| Compound | System | Functional | Remark | Stable charge state with the Fermi level at the VBM of orthorhombic Hf<sub>0.5</sub>Zr<sub>0.5</sub>O<sub>2</sub> [e] | q<sub>stable</sub> at E<sub>F</sub> = E<sub>CBM</sub> of orthorhombic Hf<sub>0.5</sub>Zr<sub>0.5</sub>O<sub>2</sub> [e] |
|---|---|---|---|---|---|
| O vacancy with 2 La in place of Hf and Zr beside it near the interface of orthorhombic Hf0.5Zr0.5O2(100) on amorphous Al2O3 | 0.0 Å into the a-Al<sub>2</sub>O<sub>3</sub> from interface 1 | r²SCAN | one site in one model; shallow levels aren't counted | 0.00 | -2 |